First-principles data

We ran r²SCAN + T-matrix and Boltzmann transport on a cobalt dopant on a carbon site in 4H-SiC (#186) (4H structure, cobalt relaxes away from the quasi-cubic carbon site to resemble an interstitial next to a vacancy, net charge -1, 1 × 10^20 defects/cm^3, ignoring scattering by free carriers, mean over all directions) (remark: this method missed its lab check on dopants that give free carriers; the defect's scattering is probably a little low) and found that its lattice thermal conductivity reduction at 300 K is 66 % and its increase in inverse thermal conductivity at 300 K is 4.5 m K/kW.